Calculated properties

## Cu₂ZnSiTe₃S (001) [Cm]
DFT-r2SCAN results
specific surface energy: 0.39 J m-2

## Ti₈C₃N₂ (221) [C2/m]
DFT-r2SCAN results
molecular H₂ adsorption energy (DFT, r2SCAN): -0.19 eV

## Co₂CuSnGe [Pmma]
r2SCAN+rVV10 results
bulk elastic modulus: 160 GPa

## KZnAs (0001) [P6₃/mmc]
DFT-r2SCAN results
specific surface energy: 0.47 J m-2

## TiSn2O6 [P42/mnm], neutral O vacancy
DFT-HSE06 results
M_tot(with vacancy) − M_tot(pristine): 0.00 μ_B

## ordered Ge₀.₇₅Si₀.₂₅Te [Pmn2₁]
r2SCAN+rVV10 results
V/N: 26.2 Å³ per atom

## CdZn₂Se₃ (010) [Cc]
r2SCAN+rVV10 results
specific surface energy: 0.51 J m-2

## ZnBeTe₂ [I-42d]
HSE06 with spin-orbit coupling where it matters, averaged at 300 K, over all directions results
average effective mass of holes with the HSE06 hybrid functional: 0.43 mₑ

## La₅As₄Te (010) [Immm]
r2SCAN+rVV10 results
specific surface energy: 0.71 J m-2

## FeCo₆ [R-3], elements: metals
DFT-r2SCAN results
minimum site-exchange energy of two unlike atoms: -0.04 eV

## PdP [P6₃/mmc]
DFT-r2SCAN results
density: 7.33 g/cm^3
atomisation energy per atom: 4.01 eV/atom
density of states at the Fermi level: 0.399 per eV per atom

## Sc₂Ni₂Pb [Cmmm]
DFT-r2SCAN results
bulk elastic modulus: 93 GPa

## CuGa₅O₈ (311) [F-43m]
r2SCAN+rVV10 results
specific surface energy: 1.22 J m-2

## K3Ta(O2)4 [I-42m]
r2SCAN+rVV10 results
formation energy: -1.62 eV/atom

## Co2Si-type Sr₂Ge (001)
DFT-r2SCAN results
ionization potential (IP): 2.47 eV

## Sc5Co [Cmcm]
DFT-r2SCAN results
formation energy: -0.05 eV/atom